Calculated properties

Calculations on CoNi4Si10 in No. 12 ((001) biaxial strain, ε = -0.5%) with DFT (PBEsol) yield a density of states within about 0.4 eV of the Fermi level of 0.220 states/eV per atom, an energy relative to the unstrained cell of 0.510 meV/atom and a mean in-plane stress, positive in tension of -1.051 GPa.